Simulation summary

With rVV10, we obtain for ordered Mo0.5W0.5Te2 (space group C2/m) (-1% uniaxial strain along [010]) a longest Mo–neighbour distance in the first coordination sphere of 2.771 Å.
With rev-vdW-DF2, we obtain for MoSnW2Se4Te4 (space group Cm) (+1% biaxial strain in the (100) plane) a longest Mo–neighbour distance in the first coordination sphere of 3.016 Å and a strain along the (100) plane normal of -0.729 %.
Calculations on WMo7Ir5Pt3 (space group Pm) (+1% uniaxial strain along [001]) with PBEsol yield a longest Mo–neighbour distance in the first coordination sphere of 2.823 Å and an average transverse strain of -0.256 %.
With r2SCAN, we obtain for Mo7Ti (space group C2/m) (-3% uniaxial strain along [001]) a longest Mo–neighbour distance in the first coordination sphere of 2.768 Å and an average transverse strain of 1.045 %.
Calculations on TaNbMo4P6 (space group Cm) (-4.5% biaxial strain in the (100) plane) with r2SCAN yield a longest Mo–neighbour distance in the first coordination sphere of 2.457 Å and a strain along the (100) plane normal of 4.704 %.
Calculations on ordered W0.5Mo0.5O3 (space group Pmc21) (+0.5% uniaxial strain along [010]) with rVV10 yield a longest Mo–neighbour distance in the first coordination sphere of 2.153 Å and an average transverse strain of -0.157 %.
With PBEsol, we obtain for Pt2Ir2Mo3W (space group Pmm2) (+2.4% uniaxial strain along [010]) a longest Mo–neighbour distance in the first coordination sphere of 2.809 Å and an average transverse strain of -0.564 %.
With PBE+D3(BJ), we obtain for MoWV2S8 (space group Pmm2) (+3% biaxial strain in the (010) plane) a longest Mo–neighbour distance in the first coordination sphere of 2.407 Å and a strain along the (010) plane normal of -1.343 %.
With PBE+D3(BJ), we obtain for ordered W0.25Mo0.75S2 (space group Pmm2) (+1.6% biaxial strain in the (001) plane) a longest Mo–neighbour distance in the first coordination sphere of 2.411 Å and a strain along the (001) plane normal of -0.435 %.
Calculations on MoCrO6 (space group P21/m) (-2.25% biaxial strain in the (001) plane) with rev-vdW-DF2 yield a longest Mo–neighbour distance in the first coordination sphere of 1.899 Å and a strain along the (001) plane normal of 3.762 %.
With PBE, we obtain for ReMo (space group Cmm2) a longest Mo–neighbour distance in the first coordination sphere of 2.742 Å.
Calculations on MoW2Si6 (space group Fmmm) (+0.75% uniaxial strain along [001]) with PBEsol yield a longest Mo–neighbour distance in the first coordination sphere of 2.617 Å and an average transverse strain of -0.101 %.